DFT results

Within HSE06@PBE, the (110) face of thortveitite-type Cd2As2O7 [C2/m, No. 12] (10.9 Å film) is found to have a calculated band gap of 3.6 eV.
Within PBE0@PBE, orthorhombic Ta3N5 is found to have a calculated band gap of 3.0 eV.